First-principles data

| crystal | symmetry | case | theory | remark | result |
|---|---|---|---|---|---|
| Ag$_{2}$Pd$_{2}$SbSn | P4mm | - | OFR2 | - | formation energy -0.20 eV atom⁻¹ |
| Ge3S2SeTe3 | R3 | - | rVV10 | without LO-TO splitting | maximum zone-center phonon frequency (no LO-TO splitting) 303 cm-1 |
| Al$_{3}$AsGa$_{3}$N$_{5}$ | P3m1 | - | WC | - | computed bandgap 0.00 eV |
| Cd$_{3}$O$_{6}$Sn$_{2}$Zn | C2 | - | vdW-DF2 | doubtful | orientationally averaged effective hole mass (harmonic average) 0.949 m_e |
| L12 Ni$_{3}$Sn | Pm-3m | - | r²SCAN+rVV10 | - | density of electronic states g(E) within roughly 0.2 eV on either side of the Fermi level 0.657 states/eV per atom; avg. Fermi velocity v$_{F}$ 1.522 10⁵ m/s; isotropically averaged Drude plasma energy 1.725 eV; orientationally averaged ρλ figure of merit 27.52 10⁻¹⁶ Ω m² |
| BeCd3Te3Se | R3m | - | r2SCAN meta-GGA | - | formation energy -0.56 eV atom⁻¹ |
| B$_{2}$CoMo$_{2}$ | Immm | - | GGA-PBEsol | - | λ 0.309; electron mean free path at room temperature 5.873 nm |
| AuInS$_{2}$ | R-3m | - | PET-MAD-S 1.6+D3(BJ) (machine-learned potential) | without LO-TO splitting | maximum zone-center phonon frequency (no LO-TO splitting) 414 cm-1 |
| Na$_{2}$NbO$_{4}$Tl | I-42m | -3% biaxial strain in the (001) plane, other dimensions held | GAM | without LO-TO splitting | maximum zone-center phonon frequency (no LO-TO splitting) 784 cm-1 |
| FeO$_{3}$Ru | Amm2 | - | SevenNet-0 (machine-learned potential) | not the ground state; doubtful: it relaxed to a cell whose proportions differ from the given one's by over 8% | lowest zone-centre optic mode frequency (negative when imaginary) 107.9 cm-1 |
| CaTaIr | P4/nmm | on the lattice of CaHfIr | rSCAN | - | density of electronic states g(E) within roughly 0.2 eV on either side of the Fermi level 0.617 states/eV per atom |
| AlAsGa$_{2}$SSe$_{2}$ | Cm | - | HSE06 hybrid DFT | - | ρ 4.212 g/cm³; mean distance to the closest neighbouring atom 2.333 Å; a-axis lattice constant 12.97 Å; lattice parameter b 3.885 Å; lattice parameter c 6.820 Å; angle β between the conventional lattice vectors a and c 98.26 degrees |